Q: What does DFT (PBEsol) give for hexagonal Mn3Ge [P63/mmc] (-0.75% uniaxial strain along [0001])?
A: The V/N is 11.4 Å³ per atom.

Q: What does DFT (PBEsol) give for Zn3TeS2 [I2_12_12_1, orthorhombic] (+3% biaxial strain parallel to (001), zero out-of-plane strain) (remark: doubtful)?
A: The relative permittivity εr (electronic contribution, averaged over directions) is 10.21 and the zero-frequency electronic refractive index (directional average) is 3.196.

Task: estimate the r2SCAN meta-GGA result for Cd2PdPtH8 [C2/m, monoclinic] (using the Ca2PdPtH8 cell parameters).
Answer: average nearest-neighbor distance 1.702 Å and avg. NN distance at the Cd site (12 neighbors) 2.610 Å

Q: What does r2SCAN meta-GGA give for stannite Cu2ZnSiTe4 [I-42m]?
A: The ρ_calc is 5.708 g/cc, the average nearest-neighbor distance is 2.570 Å, the cell length a is 5.978 Å, the unit cell dimension c is 11.90 Å and the avg. NN distance at the Si site (4 neighbors) is 2.560 Å.
As measured, it has a density of 5.77 g/cm³ (stannite, 300 K, X-ray) and a = 5.98, c = 11.78 Å (tetragonal).

Q: What does DFT (PBEsol) give for Ta4CuGa [I422, tetragonal]?
A: The room-temperature resistivity is 56.6 uOhm cm.

Q: What does r2SCAN meta-GGA give for L12 Pd3Ag (-0.75% equibiaxial strain in (001))?
A: The ρ_calc is 11.55 g/cc, the average nearest-neighbor distance is 2.773 Å, the min. Ag–1NN distance is 2.773 Å, the distance from silver to the furthest atom in its first coordination sphere is 2.799 Å and the relative change in the (001) interplanar spacing is 1.065 %.

Task: estimate the PBEsol+D3(BJ) result for Cs4AuAgAs2 [C2/m, monoclinic] (remark: doubtful).
Answer: effective mass of electrons 0.28 m_0

Q: What does PET-OMat-S (machine-learned potential) give for InGa3TlSb5 [R3m, rhombohedral]?
A: The V/N is 33.1 Å³ per atom.

Q: What does r2SCAN meta-GGA give for CoSn2 (cobalt distannide) [I4/mcm, tetragonal]?
A: The frequency of the lowest Γ-point optical mode (negative values denote imaginary frequencies) is 98.63 cm-1.

Task: estimate the r2SCAN meta-GGA result for La4Pt [P2/m, monoclinic].
Answer: V/N 35.9 Å³ per atom

Q: What does r2SCAN meta-GGA give for Cs3TeO4Cl [P-43m]?
A: The theoretical direct gap Eg,dir is 3.716 eV.

Task: estimate the HSE06+D3(BJ) result for NbSnS2Se2 [P-3m1, trigonal] (+2.4% biaxial strain parallel to (0001), zero out-of-plane strain).
Answer: frequency of the lowest Γ-point optical mode (negative values denote imaginary frequencies) 34.78 cm-1